Computed values

α-AlF<sub>3</sub>(01-12) with an added AlF<sub>3</sub> monomer, reaction Al(OH)2* + F* → AlF(OH)2(g) at the added Al atom (originally bonded to 5 F), 1.92 nm² supercell / ωB97M-V//r2SCAN+rVV10 (remark: not checked against measurements) / desorption energy of the etch product 4.09 eV